Computed values

With HSE06 on r2SCAN geometries, we obtain for an O atom (bonded to 1 In and 3 Zn; 3.87 Å from the defect) at an O vacancy holding two H (charge 0; as two H on metals; the missing O was bonded to 1 In and 3 Zn; nearest metals In at 2.0 Å, Zn at 2.1 Å, Zn at 2.1 Å, Zn at 2.3 Å and In at 3.3 Å) in amorphous In-Zn-O with In:Zn = 1:3 (remark: such values missed their lab check; a learned potential made the glass) an electric quadrupole coupling constant C_Q of the O-17 nucleus of -2.07 MHz.
Calculations on an O atom (bonded to 3 In at 2.05 to 2.13 Å) in amorphous In-Zn-O with In:Zn = 5:1 (quenched, defect-free, sample ID 3) with r2SCAN with semicore states (remark: such values missed their lab check; a learned potential made the glass) yield an electric quadrupole coupling constant C_Q of the O-17 nucleus of 3.89 MHz.
With HISS, we obtain for P on C's site near the interface of SiO2 on 4H-SiC(11-20) (2.1 Å into the 4H-SiC from interface 1) (remark: one site in one model; the same calculation in HSE06 missed its lab check) a defect level (+1/0) above EV of 4H-SiC of 1.56 eV and a defect level (0/-1) above EV of 4H-SiC of 2.75 eV.
Calculations on Y on Si's site in 3C-SiC (F-43m) (charge -1) with r2SCAN + T-matrix (remark: not checked against measurements; the defect's scattering is probably a little low; a charged defect's resonance can depend on the cell's size) yield a lowest phonon scattering resonance frequency (sharp or broad) from phase-shift analysis of 4.2 THz.
Calculations on a free-standing (0001) film of 6 cation layers cut from wurtzite (P63mc) ZnO (2×2 cell, with 2 × (NH2⁻ added on the positive face and H⁺ added on the negative face) per 36 Å² cell) with LDA on r2SCAN+rVV10 geometries (remark: not checked against measurements; the bare film is only metastable) yield a reaction energy relative to the bare film per pair of charges added to the surfaces, with uptake of NH3 (negative if favorable) of -2.410 eV.
With r2SCAN with a full core hole, we obtain for an O atom (neighbours Ga at 1.88 Å (which has 4 O), In at 2.13 Å (6 O), In at 2.26 Å (6 O)) in a-InGaZnO (In:Ga:Zn = 3:2:1) (melt-quench model no. 5, without defects, 1 eV smearing, energy calibration from the experimental ZnO peak position) (remark: not checked against measurements; a learned potential made the glass) a height of the only peak in the O K-edge absorption cross-section of 1.22 Mb.
Calculations on SiH3CH3* → SiH2CH3* + H* on the Ni-terminated (100) surface of δ-Ni2Si (b < a < c setting) with 5.7 CO/nm² preadsorbed (surface cell area 1.05 nm²) with r2SCAN+rVV10//rev-vdW-DF2 (remark: not checked against measurements; the layer rearranges into a higher form than its reference, and a lower one may exist) yield a reaction energy with each species adsorbed separately of -0.03 eV.
Calculations on antipolar orthorhombic (Pbca) Hf0.25Zr0.75O2 with Ga on 6.25% of the cation sites and compensating vacancies on 1.56% of the O sites (stress-free, one quasi-random Zr23Hf7Ga2O63 cell) with r2SCAN+rVV10 yield an effective coordination number of Ga of 5.0, a mean bond distance of Ga to its bonded neighbours of 1.985 Å, an effective coordination number of Zr of 6.7, a mean bond distance of Zr to its bonded neighbours of 2.144 Å, an effective coordination number of Hf of 6.8 and a mean bond distance of Hf to its bonded neighbours of 2.132 Å.
With r2SCAN, we obtain for N_O defect near the interface between amorphous HfO2 and the amorphous InGa3Zn2O8 beneath it (interface 1, depth 2.3 Å into a-InGa3Zn2O8, CN(Ga) = 2, CN(In) = 1) (remark: one site in one model; a metastable level in HSE06; the glass itself may hold the carrier; includes a wider rearrangement of the stack; not converged with the cell's size; its depth differs with its charge; the same calculation in HSE06 missed its lab check) an Et − Ev (+4/+3), a-InGa3Zn2O8 of 1.49 eV and an Et − Ev (+4/0), a-InGa3Zn2O8 of 1.32 eV.
With r2SCAN+rVV10, we obtain for O2 adsorbed on bare WC(0001), ending in W (coverage 1.14 per nm², intact) (remark: at best metastable, as a reacted form is lower in r2SCAN+rVV10) a net Bader charge of the adsorbate of -0.62 e, a change in work function on adsorption (ΔΦ) of 0.36 eV and an unsigned net spin moment of the adsorbate by Hirshfeld population analysis of 0.55 μ_B.
With PBEsol on r2SCAN geometries, we obtain for solute Ti atoms in IrSi (Pnma) (chemical potentials bounded by the elemental phases or spontaneous vacancy formation, competing compounds not considered) (remark: the same calculation in r2SCAN missed its lab check; this route is in doubt) an Ir-rich equilibrium activation enthalpy of diffusion via V_Ir, with its most stable site as the zero of energy of 5.60 eV and an equilibrium Ea for Ir-vacancy-assisted diffusion from the ground-state site, Si-rich of 3.41 eV.
With r2SCAN with HSE06 band edges, we obtain for Co on Si's site in GeSi3 (P-4m2) (an ordered alloy, on the 1c site with 4 Si neighbours at a mean 2.36 Å) (remark: unreliable, as a larger cell changes the relaxation energy greatly; this method missed its lab check on levels) a reorganisation energy λ for electron capture by a centre of charge +1 of 0.18 eV.
Calculations on extra In atom at an interstitial site near the amorphous HfO2/amorphous In3GaZn2O8 interface (0.5 Å from interface 1 on the a-HfO2 side, q = +3: 5 O neighbours, q = +1: 5 O + 1 Zn neighbours) with r2SCAN (remark: one site in one model; one charge is only metastable; includes a wider rearrangement of the stack; the defect moves or rebonds away from this site; not converged with the cell's size; the same calculation in HSE06 missed its lab check) yield an Et − Ev (+3/+1), a-In3GaZn2O8 of 1.45 eV.
Calculations on HCl-dosed m-WO3(001), initially clean, at an uptake of 2.8 HCl nm⁻² (1.08 nm² surface cell) with r2SCAN+rVV10 yield a mean net atomic charge (Bader) before modification, surface W that gains 1 added Cl neighbours of 3.12 e, a q_W from Bader analysis, averaged over surface W with 1 bonded added Cl, after modification of 3.10 e, an initial mean bond distance to back-bonded O neighbours, intact bonds, for surface W that takes up 1 added Cl of 1.903 Å and a mean W–O back-bond length after modification, intact back bonds of surface W bonded to 1 added Cl of 1.901 Å.
With PBEsol on r2SCAN geometries, we obtain for niobium-site lithium in NbC (Fm-3m) (remark: not checked against measurements; the ideal crystal is unstable in this method; may not be converged with the cell's size) a solution energy of Li relative to bulk Li and bulk Nb of 2.36 eV.
With RPBE//r2SCAN+rVV10, we obtain for the reaction S-H* + ZnEt2 → S-ZnEt* + C2H6 (first ligand exchange) on Ge(100)-(2×1), with one SH and one H on each dimer, and every SH on the same side of the row (1.28 nm² cell) (remark: r2SCAN+rVV10 missed its lab check on barriers) an activation energy with respect to the adsorbed reactant of 0.44 eV, a TS energy vs. separated reactants of 0.90 eV, an Ea,rev (from adsorbed products) of 1.93 eV and a max(Ej − Ei) over all states i and later states j of the reaction path, including the desorbed state of 0.90 eV.